Computed values

α-Al$_{2}$O$_{3}$ (No. 167), N-vacancy pair (N$_\text{O}$–Vac$_\text{O}$), net spin 0 μB at charge +3 and 1 μB at charge +2, in a metastable form at charge +3 by DD-r²SCAN (remark: a lower electronic state was found; one vibration describes it poorly; such values missed their lab check) => S$_{HR}$ in charge state +3, from the geometry of charge state +2 34, ħΩ (charge +3, +3/+2 configuration coordinate) 66 meV, S$_{HR}$ in charge state +2, from the geometry of charge state +3 92, ħΩ (charge +2, +3/+2 configuration coordinate) 51 meV
GaAs, C-vacancy pair (C$_\text{As}$–Vac$_\text{Ga}$), net spin 0 μB at charge 0 and 1 μB at charge -1, in a metastable form at charge -1 by r²SCAN (remark: the same atoms are lower as another defect; the pair isn't bound at some charges; one vibration describes it poorly; such values missed their lab check) => S$_{HR}$ in charge state 0, from the geometry of charge state -1 31, ħΩ (charge 0, 0/-1 configuration coordinate) 11 meV, S$_{HR}$ in charge state -1, from the geometry of charge state 0 39, ħΩ (charge -1, 0/-1 configuration coordinate) 12 meV, PL band width W(0 K) for hole capture by the -1 state 0.12 eV
alpha-quartz SiO$_{2}$ (No. 154), Zr-H pair (Zr$_\text{Si}$–H$_\text{i}$), net spin 1 μB at charge 0 and 0 μB at charge -1, in a metastable form at charge 0 by HISS (remark: one charge is never the lowest (negative U); one vibration describes it poorly; such values missed their lab check) => S$_{HR}$ in charge state 0, from the geometry of charge state -1 68, ħΩ (charge 0, 0/-1 configuration coordinate) 31 meV, S$_{HR}$ in charge state -1, from the geometry of charge state 0 52, ħΩ (charge -1, 0/-1 configuration coordinate) 60 meV, luminescence band width at 0 K for capture of an electron by the defect with charge 0 0.62 eV, PL band width W(0 K) for hole capture by the -1 state 0.71 eV